First-principles data

Calculations on P4/mmm K2PtCl4(001) on Pbca HfO2(001) with r²SCAN+rVV10 with HSE06 band edges yield a ΔE_v (K2PtCl4 relative to HfO2) of 4.32 eV and a ΔE_c (K2PtCl4 relative to HfO2) of 1.38 eV.

Calculations on rhombohedral KLuS2(0001) with a rhombohedral RbLuO2(0001) overlayer with r²SCAN+rVV10 yield a work of separation per unit area of 1.16 J/m2, a minimum interfacial distance of 2.54 angstrom and an interfacial dipole of -0.504 eV.

With r²SCAN+rVV10 with HSE06 band edges, we obtain for Mo(110) on Y2SiO5(001) (X2 oxyorthosilicate type) an electron barrier height of 2.98 eV.

Calculations on cubic NiAl(110)/B1 MgO(100) with r²SCAN+rVV10 with HSE06 band edges (remark: this method failed a lab check: a barrier's change between two metals on one substrate) yield an electron barrier height of 3.32 eV and a hole barrier height of 3.37 eV.

With r²SCAN+rVV10 with HSE06 band edges, we obtain for the trigonal MgBr2(0001)/palmierite-type Ba3V2O8(0001) heterojunction, lattice match 2 a ΔE_v (MgBr2 relative to Ba3V2O8) of -2.32 eV and a ΔE_c (MgBr2 relative to Ba3V2O8) of -2.20 eV.

Calculations on P21/m V2O5(001) on P63mc CdS(10-10) with r²SCAN+rVV10 yield a work of separation per unit area of 0.250 J/m2, a minimum interfacial distance of 2.33 angstrom and an interfacial dipole of 0.904 eV.

With r²SCAN with hybrid band edges, we obtain for amorphous Si0.6Ge0.4O2 on GaN (remark: a learned potential made the glass; this method failed a lab check: barrier for electrons) a conduction band offset (Si0.6Ge0.4O2 minus GaN) of 2.50 eV.

Calculations on Fm-3m NaF(100) on R-3m NaErS2(10-11) with r²SCAN+rVV10 yield a work of separation per unit area of 0.394 J/m2, a minimum interfacial distance of 2.17 angstrom and an interfacial dipole of -0.835 eV.